Simulation summary

antifluorite Rb2S (Fm-3m) (-1% biaxial strain in the (001) plane) was studied in DFT (PBEsol), where its energy relative to the unstrained structure equals 0.973 meV atom⁻¹ and its mean in-plane normal stress in the tension-positive convention equals -0.403 GPa.